Calculated properties

Compound, Space group, System, Functional, Result
Pt12HfIn7, "P3m1, #156", far pair, r²SCAN-L, density of states within about 0.4 eV of the Fermi level 0.262 states/eV per atom
BeCdPb2As4, "C2, #5", -, LAK, density of states within about 0.4 eV of the Fermi level 0.083 states/eV per atom
Ag5Al3, I4mm, "Li substituting for Ag (site 2 of 4), 20% Li", DFT-HSE06, density of states within about 0.4 eV of the Fermi level 0.207 states/eV per atom
Ta4W3Mo, "Pmmm, #47", -, HSE12, density of states within about 0.4 eV of the Fermi level 0.621 states/eV per atom
MoPt2SiGe2, Pmc21, "neutral C interstitial, 24-atom cell", DFT-HSE06, density of states within about 0.4 eV of the Fermi level 0.215 states/eV per atom
V9Mo2, C2/m, -, vdW-DF3-opt2, density of states within about 0.4 eV of the Fermi level 1.343 states/eV per atom
Co3Pt2Cu3, "Pmmm, #47", -, DFT-PBEsol, density of states within about 0.4 eV of the Fermi level 1.119 states/eV per atom; spin polarisation near the Fermi level -67.45 %; largest spin moment on one atom 1.843 μB
Pt2CuZn, R-3m, -, WC, density of states within about 0.4 eV of the Fermi level 0.470 states/eV per atom
MgLa3In12, "P4/mmm, #123", "Ba-for-La substitution (site 1 of 2), 1 in 6", SG4, density of states within about 0.4 eV of the Fermi level 0.463 states/eV per atom
Ta5B2P, "Fmmm, #69", -, r²SCAN+rVV10, density of states within about 0.4 eV of the Fermi level 0.195 states/eV per atom
ZrTaIr2Si2, P21/m, -, MS0, density of states within about 0.4 eV of the Fermi level 0.456 states/eV per atom
Mg2In9Bi, P4/mmm, "Cd substituting for Mg, 1 in 4", DFT-PBEsol, density of states within about 0.4 eV of the Fermi level 0.425 states/eV per atom
Nb4W2RuCu, "R-3m, #166", -, BEEF-vdW, density of states within about 0.4 eV of the Fermi level 0.618 states/eV per atom
A15 Ti3Ir, -, "Re-for-Ir substitution, 1 in 8", DFT-PBEsol, density of states within about 0.4 eV of the Fermi level 1.333 states/eV per atom
Y4Cu2ZnGa, R-3m, "Ge substituting for Ga, 1 in 4", DFT-PBEsol, density of states within about 0.4 eV of the Fermi level 0.852 states/eV per atom
Mo2PtAl9, "R3, #146", "Zn-for-Al substitution (site 3 of 5), 1 in 36", DFT-r2SCAN, density of states within about 0.4 eV of the Fermi level 0.385 states/eV per atom
CuAl7, "Cm, #8", "Pb-for-Al substitution (next to 8 Al and 4 Cu), 1 in 42", DFT-PBEsol, density of states within about 0.4 eV of the Fermi level 0.355 states/eV per atom
HfW3N2, "P4mm, #99", "C-for-N substitution (next to 4 Hf and 2 W), 1 in 8", mBEEF, density of states within about 0.4 eV of the Fermi level 0.331 states/eV per atom
α-Sn, Fd-3m, "Ru substituting for Sn, 1 in 32", OFR2, density of states within about 0.4 eV of the Fermi level 0.183 states/eV per atom
BaIrRhO6, P312, "neutral F interstitial, 27-atom cell", vdW-DF-C09, density of states within about 0.4 eV of the Fermi level 0.586 states/eV per atom
Au4In, "C2/m, #12", "neutral Au vacancy defect, 30-atom cell", DFT-PBEsol, density of states within about 0.4 eV of the Fermi level 0.309 states/eV per atom
CaZrIr4Si4, "P4/mmm, #123", "Pt-for-Ir substitution, 1 in 12", rev-vdW-DF2, density of states within about 0.4 eV of the Fermi level 0.314 states/eV per atom
Pd2NiSe4, "Imma, #74", -, r²SCAN+rVV10, density of states within about 0.4 eV of the Fermi level 0.509 states/eV per atom
Y5Zr3N8, "R-3m, #166", "Hf-for-Zr substitution, 1 in 6", DFT-HSE06, density of states within about 0.4 eV of the Fermi level 0.180 states/eV per atom